DFT results

Calculations on the band of the Co-O stretch of O bonded to three Co and Mo (mixed with the Mo-O stretch of O bonded to three Co and Mo; one mode per cell) at the reacting site after the step MoOCl4 → MoOCl3* + Cl* on Co(0001) (clean) (0.8 nm² cell) with PBEsol (remark: not checked against measurements; the product may have lower forms) yield a surface-normal component of the infrared intensity per cell of 0.9 km/mol.